{"formula": "4H-silicon carbide", "sg": "P63mc", "case": "P-for-Si substitution adjacent to a Be-for-Si substitution, 4H polytype, charge 0, spin 1/2, on the hexagonal site of Si and the quasi-cubic site of Si, about C1 symmetry, nucleus: C with 3 Si at 1.86 Å, with the most spin", "xc": "r2SCAN on HSE06 geometries", "net spin on the atom (in its Voronoi cell) [electrons]": 0.544}